Computed values

Task: estimate the PBEsol result for Pd substituting for Ga in Ga2S2Te (I41md) (1 in 12) (remark: doubtful).
Answer: net spin moment of the cell 0.333 μB and largest spin moment on one atom 0.135 μB

Task: estimate the r²SCAN result for a neutral vacant Te site (Va(Te)) in rhombohedral Sc₂SbTe (No. 160) (28-atom host supercell).
Answer: mean outward shift of the defect site's first shell of neighbours 0.100 Å and largest shift of a host atom 0.309 Å

Q: What does PBEsol give for triclinic Lu₃Sc₃Se₄S₄ (No. 2)?
A: The volume is 22 Å³ per atom.

Q: What does r²SCAN give for orthorhombic MnZnSnO₄ (No. 74)?
A: The density of states within about 0.4 eV of the Fermi level is 0.161 states/eV per atom and the largest spin moment on one atom is 4.465 μB.